{"compound": "half-Heusler NbCoGe", "method": "TASK", "calculated offset of the lowest direct gap above the band gap from the TASK meta-GGA [eV]": 0.47}
{"compound": "Rb3Au3P2", "space_group": "R-3m", "method": "TASK", "calculated offset of the lowest direct gap above the band gap from the TASK meta-GGA [eV]": 0.19}
{"compound": "ThTiO4", "space_group": "I41/amd", "method": "TASK", "calculated offset of the lowest direct gap above the band gap from the TASK meta-GGA [eV]": 0.22}
{"compound": "LiBa3Zr5Nb3O21", "space_group": "Cmc21", "method": "TASK", "calculated offset of the lowest direct gap above the band gap from the TASK meta-GGA [eV]": 0.00}
{"compound": "CsCuO", "space_group": "Cmcm", "method": "TASK", "calculated offset of the lowest direct gap above the band gap from the TASK meta-GGA [eV]": 0.00}
{"compound": "Mg3CdS4", "space_group": "Pmn21", "method": "TASK", "calculated offset of the lowest direct gap above the band gap from the TASK meta-GGA [eV]": 0.00}
{"compound": "CdAlSbTe", "space_group": "R3m", "method": "TASK", "calculated offset of the lowest direct gap above the band gap from the TASK meta-GGA [eV]": 0.00}
{"compound": "CuAlSeS", "space_group": "I212121", "method": "TASK", "calculated offset of the lowest direct gap above the band gap from the TASK meta-GGA [eV]": 0.02}
{"compound": "KSbB2O6", "space_group": "Cc", "method": "TASK", "calculated offset of the lowest direct gap above the band gap from the TASK meta-GGA [eV]": 0.22}
{"compound": "Ho2Ge2O7 pyrochlore", "method": "TASK", "remark": "4f levels left out", "calculated offset of the lowest direct gap above the band gap from the TASK meta-GGA [eV]": 0.17}
{"compound": "Rb2TaF7", "space_group": "Pmmn", "method": "TASK", "calculated offset of the lowest direct gap above the band gap from the TASK meta-GGA [eV]": 0.00}
{"compound": "wurtzite LiCl", "method": "TASK", "calculated offset of the lowest direct gap above the band gap from the TASK meta-GGA [eV]": 0.00}